Calculated properties

With r2SCAN meta-GGA, we obtain for neutral V_Sr in Sr4Ag3As4 in P63/mmc, no. 194 (Sr-rich) a formation energy of 4.4 eV. Calculations on a (110)-oriented surface of KSrSiTe3 in C2/m, no. 12 with r2SCAN meta-GGA yield a surface energy of 0.3 J/m2. With r2SCAN meta-GGA, we obtain for Mg3WN4 in Pnma a volume of 13 Å³/atom. With r2SCAN meta-GGA, we obtain for a (11-2)-oriented surface of AlHfF7 in P21/c, no. 14 a surface energy of 0.7 J/m2.